Calculations on KMnF₄ (Fdd2) with HSE06 yield a theoretical energy band gap of 4.63 eV.